Calculated properties

polar orthorhombic (Pca21) Hf₀.₅Zr₀.₅O₂ with Dy on 18.8% of the cation sites and compensating vacancies on 4.69% of the O sites, stress-free, one Hf₁₃Zr₁₃Dy₆O₆₁ SQS, monodomain, 1 = long axis, 3 = polarization direction with fluorite as the nonpolar reference by LDA (remark: not checked against measurements; the polar phase is strongly distorted; a more distorted form of the stress-free polar phase is lower) => C11 309 GPa, C22 398 GPa, C33 379 GPa, C23 141 GPa, C13 112 GPa, C12 134 GPa
polar orthorhombic (Pca21) HfO2 with Be on 3.12% of the cation sites and compensating vacancies on 1.56% of the O sites, stress-free, one quasi-random Hf31BeO63 cell, single domain, axis 1 the long one and 3 along the polarization as counted from fluorite by LDA (remark: not checked against measurements) => C11 397 GPa, C22 390 GPa, C33 372 GPa, C23 128 GPa, C13 129 GPa, C12 162 GPa
polar orthorhombic (Pca21) Hf0.5Zr0.5O2 with Sr on 3.12% of the cation sites and compensating vacancies on 1.56% of the O sites, (111) film at +3% biaxial strain, one quasi-random Zr16Hf15SrO63 cell, single domain, axis 1 the long one and 3 along the polarization as counted from fluorite by LDA (remark: not checked against measurements) => C11 289 GPa, C22 369 GPa, C33 372 GPa, C23 118 GPa, C13 90 GPa, C12 115 GPa
polar o-Hf₀.₅Zr₀.₅O₂ with 6.25% of the cations replaced by Ge, (111) layer strained biaxially by +1%, random alloy modelled by a single Hf₁₅Zr₁₅Ge₂O₆₄ SQS, no domain walls, long axis as 1 and polarization direction as 3, fluorite taken as the nonpolar reference by LDA (remark: not checked against measurements) => C11 328 GPa, C22 383 GPa, C33 385 GPa, C23 134 GPa, C13 105 GPa, C12 129 GPa
wurtzite AlN with Zn on 8.33% of the cation sites and Zr on 8.33% of the cation sites, stress-free, one quasi-random Al40Zn4Zr4N48 cell, single domain by HSE06 (remark: not checked against measurements) => C11 359 GPa, C12 144 GPa, C13 117 GPa, C33 318 GPa, C44 106 GPa
wz-AlN:Be,Sn with 16.7% Be and 16.7% Sn as percentages of all cation sites, cell and ions relaxed to zero stress, one Al₃₂Be₈Sn₈N₄₈ SQS cell, single ferroelectric domain by PBEsol (remark: not checked against measurements) => C11 335 GPa, C12 123 GPa, C13 102 GPa, C33 324 GPa, C44 95 GPa
polar o-HfO₂ with 6.25% of the cations replaced by Ce, (111) layer strained biaxially by -1%, random alloy modelled by a single Hf₃₀Ce₂O₆₄ SQS, no domain walls, long axis as 1 and polarization direction as 3, fluorite taken as the nonpolar reference by r2SCAN+rVV10 (remark: not checked against measurements) => C11 419 GPa, C22 417 GPa, C33 402 GPa, C23 143 GPa, C13 133 GPa, C12 171 GPa
wurtzite Al₀.₆₇Sc₀.₃₃N doped with 8.33% B on the cation sites, cell and ions relaxed to zero stress, one Al₂₈Sc₁₆B₄N₄₈ SQS cell, single ferroelectric domain by HSE06 (remark: not checked against measurements) => C11 305 GPa, C12 151 GPa, C13 124 GPa, C33 193 GPa, C44 101 GPa
wz-GaN:Mg,Hf with 8.33% Mg and 8.33% Hf as percentages of all cation sites, (0001) film, 0% epitaxial strain, one Ga₄₀Mg₄Hf₄N₄₈ SQS supercell, single-domain state by r2SCAN (remark: not checked against measurements) => C11 321 GPa, C12 132 GPa, C13 103 GPa, C33 320 GPa, C44 87 GPa
wurtzite Al₀.₇₅Sc₀.₂₅N with C and O substituting for 4.17% and 4.17% of the anions, respectively, cell and ions relaxed to zero stress, one Al₃₆Sc₁₂C₂N₄₄O₂ SQS cell, single ferroelectric domain by HSE06 (remark: not checked against measurements) => C11 333 GPa, C12 155 GPa, C13 126 GPa, C33 233 GPa, C44 111 GPa
wurtzite Al0.83Sc0.17N with Lu on 16.7% of the cation sites, stress-free, one quasi-random Al32Sc8Lu8N48 cell, single domain by r2SCAN (remark: not checked against measurements) => C11 293 GPa, C12 142 GPa, C13 127 GPa, C33 225 GPa, C44 96 GPa
polar orthorhombic (Pca21) HfO₂ with Sc on 18.8% of the cation sites and compensating vacancies on 4.69% of the O sites, stress-free, one Hf₂₆Sc₆O₆₁ SQS, monodomain, 1 = long axis, 3 = polarization direction with fluorite as the nonpolar reference by r2SCAN (remark: not checked against measurements; the polar phase is strongly distorted; a more distorted form of the stress-free polar phase is lower) => C11 332 GPa, C22 391 GPa, C33 408 GPa, C23 126 GPa, C13 93 GPa, C12 123 GPa
wz-GaN:Mg,Zr with 16.7% Mg and 16.7% Zr as percentages of all cation sites, (0001) film, 0% epitaxial strain, one Ga₃₂Mg₈Zr₈N₄₈ SQS supercell, single-domain state by PBEsol (remark: not checked against measurements) => C11 266 GPa, C12 126 GPa, C13 107 GPa, C33 230 GPa, C44 72 GPa
polar orthorhombic (Pca21) Hf₀.₅Zr₀.₅O₂ with Al on 3.12% of the cation sites and Ta on 3.12% of the cation sites, stress-free, one Hf₁₅Zr₁₅AlTaO₆₄ SQS, monodomain, 1 = long axis, 3 = polarization direction with fluorite as the nonpolar reference by r2SCAN+rVV10 (remark: not checked against measurements) => C11 366 GPa, C22 397 GPa, C33 391 GPa, C23 129 GPa, C13 106 GPa, C12 139 GPa
polar orthorhombic (Pca21) Hf₀.₅Zr₀.₅O₂ with Sc on 6.25% of the cation sites and compensating vacancies on 1.56% of the O sites, (111) layer strained biaxially by +1%, random alloy modelled by a single Hf₁₅Zr₁₅Sc₂O₆₃ SQS, no domain walls, long axis as 1 and polarization direction as 3, fluorite taken as the nonpolar reference by PBEsol (remark: not checked against measurements) => C11 339 GPa, C22 370 GPa, C33 372 GPa, C23 122 GPa, C13 102 GPa, C12 131 GPa
polar orthorhombic Hf₀.₅Zr₀.₅O₂ doped with 6.25% Al (cation-site basis) with both compensating (1.56%) and uncompensated (1.56%) vacancies on the O sites, stress-free, one Hf₁₅Zr₁₅Al₂O₆₂ SQS, monodomain, 1 = long axis, 3 = polarization direction with fluorite as the nonpolar reference by PBEsol (remark: not checked against measurements) => C11 327 GPa, C22 371 GPa, C33 368 GPa, C23 127 GPa, C13 101 GPa, C12 134 GPa
polar orthorhombic (Pca21) Hf0.5Zr0.5O2 with Al on 6.25% of the cation sites and compensating vacancies on 1.56% of the O sites, (001) film at -3% biaxial strain, one quasi-random Hf15Zr15Al2O63 cell, single domain, axis 1 the long one and 3 along the polarization as counted from fluorite by LDA (remark: not checked against measurements) => C11 459 GPa, C22 421 GPa, C33 457 GPa, C23 173 GPa, C13 153 GPa, C12 225 GPa
wurtzite Al₀.₇₅Sc₀.₂₅N doped with 12.5% In on the cation sites, cell and ions relaxed to zero stress, one Al₃₀Sc₁₂In₆N₄₈ SQS cell, single ferroelectric domain by HSE06 (remark: not checked against measurements) => C11 310 GPa, C12 141 GPa, C13 124 GPa, C33 246 GPa, C44 95 GPa
polar orthorhombic (Pca21) ZrO2 with Ge on 6.25% of the cation sites, (001) film at -3% biaxial strain, one quasi-random Zr30Ge2O64 cell, single domain, axis 1 the long one and 3 along the polarization as counted from fluorite by PBEsol (remark: not checked against measurements) => C11 423 GPa, C22 369 GPa, C33 408 GPa, C23 154 GPa, C13 135 GPa, C12 197 GPa
polar orthorhombic (Pca21) Hf₀.₅Zr₀.₅O₂ with Zn on 6.25% of the cation sites and compensating vacancies on 3.12% of the O sites, stress-free, one Hf₁₅Zr₁₅Zn₂O₆₂ SQS, monodomain, 1 = long axis, 3 = polarization direction with fluorite as the nonpolar reference by r2SCAN+rVV10 (remark: not checked against measurements) => C11 348 GPa, C22 378 GPa, C33 389 GPa, C23 131 GPa, C13 110 GPa, C12 141 GPa
polar o-ZrO₂ with 6.25% of the cations replaced by Ce, (111) layer strained biaxially by +3%, random alloy modelled by a single Zr₃₀Ce₂O₆₄ SQS, no domain walls, long axis as 1 and polarization direction as 3, fluorite taken as the nonpolar reference by r2SCAN (remark: not checked against measurements; the polar phase is strongly distorted) => C11 170 GPa, C22 324 GPa, C33 339 GPa, C23 87 GPa, C13 27 GPa, C12 36 GPa
wurtzite AlN with Lu on 8.33% of the cation sites, (0001) film at +3% biaxial strain, one quasi-random Al44Lu4N48 cell, single domain by LDA (remark: not checked against measurements) => C11 317 GPa, C12 111 GPa, C13 117 GPa, C33 235 GPa, C44 121 GPa
wurtzite GaN doped with 50% Sc on the cation sites, (0001) film, -1% epitaxial strain, one Ga₂₄Sc₂₄N₄₈ SQS supercell, single-domain state by r2SCAN (remark: not checked against measurements) => C11 269 GPa, C12 148 GPa, C13 130 GPa, C33 183 GPa, C44 75 GPa
wz-GaN:Be,Ti with 4.17% Be and 4.17% Ti as percentages of all cation sites, cell and ions relaxed to zero stress, one Ga₄₄Be₂Ti₂N₄₈ SQS cell, single ferroelectric domain by r2SCAN (remark: not checked against measurements) => C11 353 GPa, C12 132 GPa, C13 99 GPa, C33 384 GPa, C44 95 GPa